Calculated properties

With r²SCAN+rVV10//rev-vdW-DF2, we obtain for CNC(CH₂)NC(ads) → CH₂CNC(ads) + CN(ads) on Rh(111) (remark: the same calculation in rev-vdW-DF2 missed its lab check; the slab's lower magnetic state isn't used) an activation barrier from the adsorbed reactant of 1.08 eV.